{"compound": "HgCd4STe4", "space_group": "R3m", "system": "+1.6% biaxial strain in the (0001) plane", "method": "PBEsol+D3", "remark": "doubtful: the gap is so narrow that the bands may be crossed or inverted", "calculated electronic band gap [eV]": 0.10}
{"compound": "I4Br3F", "space_group": "Imm2", "method": "r²SCAN+D3(BJ)", "volume [Å³/atom]": 35.8}